DFT results

CdSbO2Br (#63) / DFT (r2SCAN) / ΔEf -1.25 eV per atom
Sc2WO6 (#13), gap: HSE06, wavelength: 589, thickness: 500 / r2SCAN with independent particles and HSE06's gap, where absorption reaches 1 per μm (remark: by direct transitions alone, 0.07 eV above the indirect gap) / absorption onset (α = 1 μm⁻¹) 4.79 eV
LaY3Rh3PtSbTe3 (#160), temperature: 300 / r2SCAN+rVV10 / c-axis lattice thermal conductivity at 300 K from the Boltzmann transport equation with r2SCAN 1.89 W/(m K)
KGaV2O7 (#14), temperature: 300 / Boltzmann equation in PET-MAD, on a structure that the potential relaxed and DFT didn't / orientationally averaged κph at T = 300 K from the BTE with MLIP force constants 1.09 W/(m K) / BTE-calculated κ_latt in the direction of easiest heat flow at 300 K (ML interatomic potential) 1.42 W/(m K) / phonon thermal conductivity κph in the direction where it is lowest, from the Boltzmann equation with an ML potential at 300 K 0.92 W/(m K) / κL,max/κL,min at 300 K (MLIP, BTE) 1.55 / isotropic average of κl at 300 K in the absence of isotopic disorder (MLFF-based Boltzmann transport calculation) 1.10 W/(m K) / average phonon linewidth-to-frequency ratio at 300 K from the Boltzmann transport equation with a machine-learned interatomic potential 6.40 %
WO2 (#194), temperature: 300 / r2SCAN+rVV10 / κL along the highest-κ direction at 300 K (r2SCAN, BTE) 257.95 W/(m K) / average lattice thermal conductivity κL at 300 K without isotope scattering (Boltzmann transport equation, r2SCAN) 185.40 W/(m K) / Γ_4ph/Γ_total of heat-carrying phonons at 300 K (r2SCAN, BTE) 2.0 % / phonon mean free path at which the normalized cumulative κL reaches 0.5 (BTE with r2SCAN, T = 300 K) 224.3 nm / a-axis lattice thermal conductivity at 300 K (r2SCAN, phonon BTE) 257.95 W/(m K) / b-axis lattice thermal conductivity at 300 K from the Boltzmann transport equation with r2SCAN 257.95 W/(m K)
NiPdO3 (C2/m) / r2SCAN+U / atomic volume 11.2 Å³/atom
BeAlB (#216) / r2SCAN+rVV10 / density 2.57 g cm⁻³ / decomposition energy ΔEd (compound minus competing phases) -31 meV per atom / atomisation energy per atom 4.73 eV per atom
Cu2MgSiTe4 (#121) / r2SCAN+rVV10 / magnetic moment per atom 0.00 μ_B/atom
BaLaN4 (#5) / linear response in r2SCAN / λe-ph 0.47
LiBi3 (#123) / r2SCAN+rVV10 / ΔEf -0.17 eV per atom
Bi2S3 (#166), carriers: holes, per-atom: 0.1 / DFT (r2SCAN) / superconducting critical temperature Tc at a hole concentration of 0.1 per atom in r2SCAN 3.6 K / Tc (anisotropic, r2SCAN, 0.1 holes/atom) 4.0 K / r2SCAN λep at a hole doping of 0.1 h⁺/atom 0.64 / r2SCAN ωln for hole doping of 0.1 per atom 12.6 meV
Zn2AlTaN4 (#6) / DFT (r2SCAN) / a-axis lattice thermal conductivity at 300 K (r2SCAN, phonon BTE) 8.36 W/(m K) / b-axis lattice thermal conductivity at 300 K from the Boltzmann transport equation with r2SCAN 13.82 W/(m K) / c-axis lattice thermal conductivity at 300 K from the Boltzmann transport equation with r2SCAN 8.53 W/(m K) / phonon mean free path at which the normalized cumulative κL reaches 0.5 (BTE with r2SCAN, T = 300 K) 55.2 nm / average lattice thermal conductivity κL at 300 K without isotope scattering (Boltzmann transport equation, r2SCAN) 10.38 W/(m K) / Γ_4ph/Γ_total of heat-carrying phonons at 300 K (r2SCAN, BTE) 7.3 %
Nb5MoGeSb (#25) / DFT (r2SCAN) / atomic volume 17.4 Å³/atom
Cs2Sn2O3 (#199), wavelength: 355, thickness: 2000, diameter: 50, bias: 3, gap: HSE06, bands: semilocal / HSE06, with r2SCAN's spin-orbit correction / calculated bandgap of the photodiode absorber 2.05 eV
LiSc2O3 (C2/m), spin-orbit: if heavy / anisotropic Eliashberg theory in r2SCAN / r2SCAN superconducting critical temperature from the anisotropic Eliashberg equations with any spin–orbit coupling (SOC) correction applied 13.8 K
Ca2Mg2Cu6Zn9 (R-3m) / DFT-PBEsol / ρel-ph (T = 300 K, lowest-resistivity direction) 11.84 micro-ohm cm / ratio of the largest to the smallest principal resistivity 1.09 / phonon contribution to the electrical resistivity at 77 K (Ziman formula) 2.15 micro-ohm cm / relative temperature coefficient of the electron-phonon resistivity, d(ln ρ)/dT, at 300 K 0.356 % per K / Drude relaxation time at 300 K 14.6 fs / plasma frequency (PBEsol) 5.17 eV
Bi2SnS4 (#62) / DFT (r2SCAN) / calculated bandgap 1.40 eV [measured: Bi2SnS4 (hexagonal): band gap 0.54 eV]
LaAgO3 (R-3c) / DFT (r2SCAN) (remark: the magnetic order is undecided) / magnetic moment per atom 0.00 μ_B/atom
Ag2CuTaTe4 (P-42m), temperature: 300 / Boltzmann equation in r2SCAN / mean κ_lat at T = 300 K obtained by solving the phonon Boltzmann equation with r2SCAN force constants 2.64 W/(m K) / r2SCAN BTE phonon thermal conductivity κph in the direction of poorest heat conduction at 300 K 2.36 W/(m K) / ratio of largest to smallest principal lattice thermal conductivity at 300 K from the phonon Boltzmann equation at the r²SCAN level 1.34 / average phonon linewidth-to-frequency ratio at 300 K from the Boltzmann transport equation with r2SCAN 2.42 % / proportion of κL due to wave-like phonon tunnelling at 300 K (Boltzmann equation, r2SCAN) 1.49 %
Li3PbSb3Te7 (#146), temperature: 600, bands: hse06, carriers: electrons, doping: 19 / phonons at Γ and the response to a field (r2SCAN) / effective polar-optical-phonon (POP) energy 16 meV
CsHf6O2(CN2)3F15 (#8) / r2SCANh / electronic part of the relative permittivity (εel) 2.67 / minimum optical phonon frequency at q = 0 25 cm^-1 / highest phonon frequency at Γ with the non-analytical term correction 2332 cm^-1
Mg5ZnSb4 (P3m1) / DFT (r2SCAN) / ΔEf -0.41 eV per atom
USi3 (#221) / DFT (r2SCAN) / magnetic moment per atom 0.00 μ_B/atom
SrCuF4 (#140) / r2SCAN+U / maximum magnetic moment on an individual atom 0.79 μ_B / Js 0.00 T / E(lowest non-FM order) − E(FM) -1 meV per magnetic atom